Computed values

Task: estimate the r²SCAN result for Y5PtGa2 (Pbam).
Answer: cell volume per atom 25.7 Å^3/atom